First-principles data

Compound; Space group; Theory; Magnetic moment [μ_B/atom]
La3STe2; P-3m1; r2SCAN+rVV10; 0.00